Computed values

[r2SCAN+U] rhombohedral MnFe2IrO6 [R32]: magnetic moment per atom = 0.00 Bohr magnetons per atom
[r2SCAN+U] rhombohedral NaFe4In2SbO12 [R3]: magnetic moment per atom = 0.00 Bohr magnetons per atom
[HSE] tetragonal Sr3Fe2O5F2 [I4/mmm]: magnetic moment per atom = 0.00 Bohr magnetons per atom
[r²SCAN] orthorhombic Mn2IrAl [Pnma]: magnetic moment per atom = 0.06 Bohr magnetons per atom